First-principles data

Formula	Space group	Functional	Compression modulus [GPa]
Y3Cu2Ga3	Cmcm	r2SCAN meta-GGA	83